Simulation summary

r²SCAN run on (102)-oriented Al2Ga2InSb5 surface (space group C2, monoclinic) finished: γ_surf = 0.57 J m⁻²
HSE06 run on ZnAlRhO4 (space group Imma), temperature: 300 finished: lattice contribution to the thermal conductivity at room temperature, maximum over all directions (Boltzmann transport, HSE06) = 49.18 W/m·K, isotropic average of κ_l at room temperature in the absence of isotopic disorder (HSE06 Boltzmann transport calculation) = 45.19 W/m·K, proportion of heat-carrying phonon scattering due to 4-phonon interactions at room temperature (Peierls-Boltzmann equation, HSE06 hybrid functional) = 3.4 %, phonon mean free path at 50% cumulative lattice thermal conductivity at room temperature (BTE, HSE06) = 187.9 nm, κ_L along a at room temperature (HSE06, BTE) = 39.50 W/m·K, b-axis lattice thermal conductivity at room temperature (HSE06, phonon BTE) = 49.18 W/m·K
r²SCAN run on (111)-oriented TaTiB2 surface (space group Pmmm, orthorhombic) finished: electron work function = 4.35 eV
r2SCAN+rVV10 run on Ga2Ag2Te3Se (space group C2, monoclinic) finished: mass density = 5.92 g/cm^3, formation energy ΔE_cp relative to the most competing phases = 9 meV per atom, cohesive energy = 3.17 eV atom⁻¹
r2SCAN+rVV10 run on (0001)-oriented Sn4Tl3CsS6 surface (space group R3, rhombohedral) finished: γ_surf = 0.30 J m⁻²
r²SCAN run on (0001)-oriented Tc surface (space group P6_3/mmc, hexagonal) finished: γ_surf = 2.48 J m⁻²
HSE06 run on Hf2Ca2SrO7 (space group Cmc2_1, orthorhombic) finished: volume = 13.7 Å^3/atom
ensemble Monte Carlo (on r2SCAN's valleys corrected by HSE06, with an input set by hand) run on GaSe (space group C2/m, monoclinic), bands: hse06, direction: fastest, kelvin: 300, field: 100, length: 50, height: 0.06 (remark: with an input chosen by hand) finished: maximum of the electron velocity–field curve = 0.64 10⁷ cm/s, E-field to attain 90% of max. electron velocity = 57 kV/cm, percentage fall in electron velocity from its maximum on doubling the field = 10 %, electron v_d (100 kV/cm) = 0.64 10⁷ cm/s, average electron energy at 100 kV/cm = 0.171 eV, average electron velocity over the first 50 nm at 100 kV/cm = 0.74 10⁷ cm/s
r²SCAN run on LaGeTaO6 (space group P312, trigonal) finished: formation energy = -2.92 eV atom⁻¹
r2SCAN+rVV10 run on (100)-oriented Cu5Rb3Se5 surface (space group Imm2, orthorhombic) finished: γ_surf = 0.40 J m⁻²
r²SCAN run on Al2SiO5 (space group Pnnm, orthorhombic) finished: high-frequency dielectric constant ε_∞ (r2SCAN) = 2.66
an optimally tuned hybrid (PBE-based) run on chalcopyrite InCuTe2 finished: optimally tuned short-range exact-exchange fraction = 28.9 %, spread Ω of the Wannier function used in the optimal tuning = 8.79 Å²
r2SCAN+rVV10 run on SnSrSb2 (space group I-42d, tetragonal) finished: formation energy = -0.46 eV atom⁻¹
AMSET without the carriers' screening of phonons (r2SCAN's bands fitted to HSE06's, with spin-orbit coupling) run on Sn2Zn3Rb2Sb6 (space group I-43m, cubic), temperature: 600, bands: hse06, carriers: holes, doping: 19 finished: POP share of the total hole scattering rate at 600 K (pure crystal) = 74 %, inverse hole lifetime due to polar phonons in the impurity-free crystal at 600 K = 40.1 per ps, σ (p = 10¹⁹ cm⁻³, 600 K, AMSET) = 78 S/cm, S (AMSET, p = 10¹⁹ cm⁻³, T = 600 K) = 487 uV/K
HSE06 run on Na4CaC3N6 (space group Im-3m, cubic) finished: calculated direct band gap = 4.61 eV
HSE06 run on ordered Sn0.2Si0.8 (space group R-3m, rhombohedral) finished: calculated band gap = 0.49 eV